Computed values

## NiIn<sub>2</sub> (P4/mmm, tetragonal)
SevenNet-0 (machine-learned potential) results
bulk modulus: 88 GPa

## CaZn<sub>2</sub>Se<sub>3</sub> (P3m1, trigonal)
PBEsol results
hole mass (harmonic mean over directions): 0.503 m_e

## PdNi<sub>2</sub>Ga (P4/mmm, tetragonal)
PBEsol results
net magnetic moment: 0.2 μB/atom

## Y<sub>2</sub>Fe<sub>2</sub>CSi<sub>2</sub> (C2/m, monoclinic), external pressure of 6 GPa
LDA results
volume: 14 Å³/atom